DFT results

Within optB88-vdW//PBE0-D3(BJ), the gas-phase reaction AlH(N(CH3)2)2 → AlH(N(CH3)2)(CH3N) + CH3 (remark: not checked against measurements) is found to have a ΔrH(298 K) of 346.4 kJ mol⁻¹.

Within ωB97M-V//ωB97X-D3(BJ), gaseous CrO2I2 (name: diiododioxochromium) is found to have a Cr 3d contribution to the orbital occupied by the extra electron at the optimized anion geometry of 60 %, an I 5p contribution to the orbital occupied by the extra electron at the optimized anion geometry of 20 %, an O 2p contribution to the orbital occupied by the extra electron at the optimized anion geometry of 16 %, a fraction of the excess-electron orbital not spanned by the occupied free-atom shells at the anion equilibrium geometry of 4 % and a √⟨r²⟩ of the excess-electron orbital at the anion's equilibrium structure of 1.6 Å.

Within r2SCAN on r2SCAN+rVV10 geometries, a t-Hf0.5Zr0.5O2 (112) slab in vacuum (P42/nmc, 8 cation layers) (Miller indices referred to a 3.6 × 3.6 × 5.2 Å cell, alternating Hf and Zr planes, clean surface) (remark: not checked against measurements) is found to have an E(parent bulk) − E(monoclinic P21/c bulk) of 114.1 meV per cation.

Within r2SCAN + T-matrix and Boltzmann transport, nickel replacing aluminum (Ni_Al) in alpha-Al2O3 (charge state +1, free-carrier scattering neglected, directionally averaged) (remark: this method missed its lab check on dopants that give free carriers; the defect's scattering is probably a little low) is found to have a defect density required to reduce the lattice thermal conductivity by 10% at 300 K of 1.1e+20 per cm³.